{"compound": "intermetallic ZrAu2In", "space_group": "Pmmm", "method": "HSE", "enthalpy of formation [eV per atom]": -0.40}
{"compound": "HgBa2SOBr2", "space_group": "Cm", "method": "optB88-vdW", "remark": "doubtful: it includes the strain energy of another functional's geometry", "enthalpy of formation [eV per atom]": -2.00}
{"compound": "intermetallic AgCu2Ga", "space_group": "P-6m2", "method": "LDA", "enthalpy of formation [eV per atom]": 0.02}
{"compound": "potassium lithium selenide KLiSe", "space_group": "P4/nmm", "method": "SCAN", "enthalpy of formation [eV per atom]": -1.40}
{"compound": "intermetallic LaAuGa2", "space_group": "R-3m", "method": "vdW-DF2", "enthalpy of formation [eV per atom]": -0.58}
{"compound": "PbCdGeO4", "space_group": "Pmc2_1", "method": "r2SCAN+rVV10", "enthalpy of formation [eV per atom]": -1.09}
{"compound": "HfTiMnNi", "space_group": "P4mm", "method": "vdW-DF-cx", "enthalpy of formation [eV per atom]": -0.38}
{"compound": "bismuth tantalum oxide BiTaO4", "space_group": "Pnc2", "method": "GGA-PBEsol", "enthalpy of formation [eV per atom]": -2.24}
{"compound": "ordered Ga0.5Al0.5As0.75P0.25", "space_group": "Cmm2", "method": "GGA-PBEsol", "enthalpy of formation [eV per atom]": -0.39}
{"compound": "Ni4Ru2PtIrSi4", "space_group": "I4mm", "method": "vdW-DF-C09", "remark": "doubtful: it includes the strain energy of another functional's geometry", "enthalpy of formation [eV per atom]": -0.51}
{"compound": "magnesium indium gallium oxide MgIn4GaO8", "space_group": "R3m", "method": "HSE", "enthalpy of formation [eV per atom]": -1.71}
{"compound": "molybdenum nitride Mo3N2", "space_group": "R-3m", "method": "SevenNet-0 (machine-learned potential)", "enthalpy of formation [eV per atom]": -0.38}